Computed values

Task: estimate the optB88-vdW result for MoWO5 in I4mm, no. 107.
Answer: theoretical E_gap 0.00 eV

Q: What does PBE+D3(BJ) give for InGaTe2 in Pm, no. 6 (remark: doubtful: the gap is so narrow that the bands may be crossed or inverted)?
A: The theoretical E_gap is 0.10 eV.